compound	symmetry	system	functional	remark	result
ScP3O9	Cc	(010) surface	r²SCAN	perhaps lowered by a distortion	γ_surf 1.33 J m-2
ThAl2	P6/mmm, hexagonal	-	GGA-PBEsol	-	shear elastic modulus 62 GPa; modulus of elasticity in tension 151 GPa
Hf2BeGeTe	P-6m2	-	r²SCAN+rVV10	-	r2SCAN full-QHA average linear CTE at room temperature 8.7 ppm/K; r²SCAN fraction of the positive part of CTE(300 K) compensated by modes with γ_i < 0 0.00 %; r²SCAN coefficient of thermal expansion along the direction of lowest expansion at room temperature 7.3 ppm/K; maximum directional CTE α_max (r2SCAN, 300 K) 10.6 ppm/K
Ge6W8Mo3As6Te5Se2S15	P3, trigonal	-	HSE	-	computed lowest direct bandgap 0.80 eV
BeSeO4	I-4, tetragonal	temperature: 300	Boltzmann equation in the hybrid HSE06	-	average κ_L at room temperature (HSE06, BTE) 14.56 W m-1 K-1; HSE06 Boltzmann-transport lattice thermal conductivity κ_l along the poorest-conducting direction at room temperature 11.18 W m-1 K-1; HSE06 Boltzmann-transport lattice thermal conductivity anisotropy (highest/lowest direction) at room temperature 1.45; mode-averaged relative phonon linewidth ⟨Γ/ω⟩ (HSE06 + BTE, 300 K) 1.33 %; off-diagonal share of the lattice thermal conductivity at room temperature in an HSE06 BTE calculation 0.97 %
NH4K6Na4Be6In4AlF30	R3m, rhombohedral	-	r²SCAN+rVV10	-	magnetic moment 0.00 μB per atom
SnBi2Sb2	P-3m1, trigonal	-	r²SCAN	-	lowest Drude plasma frequency in any crystal direction 2.06 eV; ω_p (maximum over directions) 2.60 eV; Drude plasma frequency for E ∥ a 2.60 eV; ω_p,b 2.60 eV; ω_p,c 2.06 eV; root mean square Fermi velocity 6.04 10⁵ m/s
Pb7Bi4Te11Se2	C2/m, monoclinic	-	strained cells' levels (r²SCAN, without spin-orbit coupling)	-	CBM deformation potential E_def 3.1 eV
Ta4CoSi	P4/nbm, tetragonal	-	r²SCAN	the magnetic order is undecided	magnetic moment 0.00 μB per atom
NiP	Fm-3m, cubic	-	r²SCAN	-	B_0 62 GPa
ZnBe4Te5	R3m	-	r²SCAN+rVV10	-	computed energy band gap 2.00 eV
Ba2Ge(111) slab	Fm-3m, cubic	-	r²SCAN	-	VBM depth below vacuum 1.96 eV
NaAlTe3	Pnma, orthorhombic	-	r²SCAN+rVV10	-	magnetic moment 0.00 μB per atom
Ag4ZnP12	P2_1/c, monoclinic	-	r²SCAN	-	shear elastic modulus 32 GPa; modulus of elasticity in tension 82 GPa
Ba7Ru8O24	Pm-3m	-	r²SCAN	-	average volume per atom 13.1 Å^3/atom
Zn3Si2As6H4	Fdd2	-	r²SCANh	-	average volume per atom 18.4 Å^3/atom